[r2SCAN-D4/SMD//B3LYP-D4] aqueous-phase silicon–nitrogen bond hydrolysis assisted by H3PO4 in silicon nitride modeled as the Si(NHSiH3)2F-NHSiH3 cluster, extra explicit waters: 3, etchant: 1 M, mechanism: associative (remark: this method missed its lab check; the vibrations don't confirm a saddle): Gibbs energy of the first transition state relative to the separated reactants (Si-O forms, 25 °C) = 38.1 kJ/mol
[HSE] bixbyite In2O3 (Ia-3), Fe on In's site, on the In site with 6 O neighbours at a mean 2.19 Å, net spin 4 μB at charge +1 and 5 μB at charge 0 (remark: such barriers missed their lab check, and real ones can be far lower): classical capture barrier from the configuration-coordinate curves (electron capture at charge +1) = 0.11 eV, Marcus capture barrier (electron capture at charge +1) = 0.23 eV
[transition-state theory on optB88-vdW//r2SCAN+rVV10] bare Mo(110) surface, MoCl5 adsorbed on a full inhibitor layer of imidazole (bound by imidazole → C3H3N2* + ½ H2; 5.9 per nm²), supercell area of 1.54 nm² (remark: not checked against measurements; each molecule is taken to wait as the bound ion; the adsorbed precursor is ionized, so this holds only at about one per cell; with estimated vibrations): Arrhenius activation energy of molecular desorption (400 °C) = 3.45 eV, log10 of the rate constant of molecular desorption in s⁻¹ (250 °C) = -16.5, log10 of the rate constant of molecular desorption in s⁻¹ (400 °C) = -9.0, log10 of the rate constant of molecular desorption in s⁻¹ (550 °C) = -4.3
[transition-state theory on HSE06-D3(BJ)//r2SCAN+rVV10] otherwise hydrogen-covered silicon (001)-(2×1) surface with SB steps in the rebonded configuration, reaction SiH2I2(g) → SiH2I* + I* (dissociative adsorption) at two neighbouring rebonded atoms at a step's foot (bare Si and bare Si), surface supercell of 4.73 nm² (remark: r2SCAN+rVV10 missed its lab check on barriers): log10 of the rate of crossing the barrier in s⁻¹ (from the gas at 1 Torr, per free site, 1000 °C) = 3.9, log10 of the rate constant of crossing the barrier in s⁻¹ (from the adsorbed state, 400 °C) = 12.0, log10 of the rate constant of crossing the barrier in s⁻¹ (from the adsorbed state, 600 °C) = 12.1, log10 of the rate constant of crossing the barrier in s⁻¹ (from the adsorbed state, 800 °C) = 12.2, log10 of the rate constant of crossing the barrier in s⁻¹ (from the adsorbed state, 1000 °C) = 12.2
[harmonic transition-state theory on r2SCAN+rVV10//rev-vdW-DF2] *MoO2I → *MoOI + *O on Mo3Si(110) (Si-terminated) (remark: the same calculation in rev-vdW-DF2 missed its lab check on barriers): log10 of the forward rate constant in s⁻¹ (200 °C) = 4.0, log10 of the forward rate constant in s⁻¹ (300 °C) = 5.6, log10 of the forward rate constant in s⁻¹ (400 °C) = 6.7, log10 of the backward rate constant in s⁻¹ (300 °C, per site at unit coverages) = 7.6
[LDA on r2SCAN+rVV10 geometries] Nd in place of Hf at the 180° domain wall on (010) in polar orthorhombic (Pca21) Hf0.5Zr0.5O2, with the tetragonal pattern reversed and the polar layers in register, which is locally Pbca, cations ordered in planes that alternate along c, charge -1, defect at (0, 0, 0) of the non-polar parent's cell, one defect per 53 Å² of wall, wall moving with oxygen crossing the cation plane (remark: not checked against measurements): barrier for the same area of wall without the defect = 0.766 eV
[harmonic transition-state theory on RPBE//rev-vdW-DF2] the reaction SiCH3* → CH3* + Si* on Ru(0001): log10 of the forward rate constant in s⁻¹ (200 °C) = -2.1, log10 of the forward rate constant in s⁻¹ (300 °C) = 0.4, log10 of the forward rate constant in s⁻¹ (400 °C) = 2.1, log10 of the backward rate constant in s⁻¹ (300 °C, per site at unit coverages) = 7.2
[G₀W₀@r2SCAN + r2SCAN relaxation energies] 3C-SiC (F-43m), Cd on C's site (remark: an unsure finite-size correction; not converged with the cell's size; not checked against measurements): transition level above valence band (+4/+3) = 0.56 eV
[r2SCAN+rVV10] HfO2:Ba (Pca2₁, 3.12% cation-site substitution, 1.56% of O sites vacant for charge balance), (001) film, 0% biaxial strain, Hf31BaO63 SQS cell, homogeneous polarization switching with polar and spacer layers interchanged: volume per cation site (at the transition state) = 33.87 Å³, computed band gap (at the transition state) = 4.3 eV
[LAK on r2SCAN geometries] low-density amorphous structure of InGaZnO4 at 4.75 grams per cubic centimetre, Zn atom (bonded to 4 O; 3.39 Å from the defect) at an O vacancy holding one H (charge -1; as H on metal; the missing O was bonded to 2 In, 1 Ga and 1 Zn; nearest metals Ga at 1.7 Å, Zn at 2.6 Å, In at 2.6 Å, In at 3.0 Å and Zn at 3.4 Å) (remark: such values missed their lab check; a learned potential made the glass; it may ionize in a larger cell; metals trap two of the electrons, and in HSE06 such forms are almost never as stable as charge +1; includes a lasting rearrangement of the glass): quadrupole coupling C_Q of ⁶⁷Zn = -30.5 MHz
[r2SCAN+rVV10//rev-vdW-DF2] AlBr2I* ⟶ AlBrI* + Br* at the Al-terminated (110) facet of γ-phase TiAl (remark: this method puts whole depositions too far uphill; the slab's lower magnetic state isn't used): reaction energy (each species adsorbed separately) = 0.04 eV
[ωB97M-V//ωB97X-D3(BJ)] gaseous Co(NMe2)2, name: bis(dimethylamido)cobalt (remark: a ground state's spin is unsure; spin-contaminated): change in the cation's energy on relaxing from the neutral's geometry = -0.15 eV